Simulation summary

crystal	symmetry	theory	lowest optical phonon at the zone centre (negative if imaginary) [cm⁻¹]
YCu<sub>2</sub>Sb	P6<sub>3</sub>/mmc	PET-OMat-S (machine-learned potential)	74.50
Pd<sub>2</sub>SbTe<sub>3</sub>	P-3m1	PET-OMat-S (machine-learned potential)	59.37